* bare α-Al2O3(0001), surface Al atom (bonded to 3 O, and to Cl of the adsorbate; 0.5 Å above the adsorbate-free surface's top heavy atom) beside reacted GeCl4 (split into Cl3Ge (on Al and O) and Cl (on Al)), coverage 0.73 per nm²: r2SCAN on r2SCAN+rVV10 geometries (remark: other products may be lower) net Bader charge of the aluminum atom in the ground state 2.47 e, q_Bader(Al) with the core hole (hole charge included) 2.90 e